Calculated properties

| Compound | Case | Functional | Remark | Stable charge with the Fermi level at the VBM of orthorhombic Hf0.5Zr0.5O2 [e] | Stable charge with the Fermi level at the CBM of orthorhombic Hf0.5Zr0.5O2 [e] |
|---|---|---|---|---|---|
| O vacancy with 2 Al in place of Zr and Hf beside it near the interface of orthorhombic Hf0.5Zr0.5O2(100) on amorphous SiO2 | 0.7 Å deep in the o-phase Hf0.5Zr0.5O2, relative to interface 1 | TASK | one site in one model; shallow levels aren't counted; includes a wider rearrangement of the stack | 0.00 | -2 |